With PBE, we obtain for the (110) surface of RuRhAl2 in P4/mmm (10.5 Å film) an electron work function of 4.82 eV.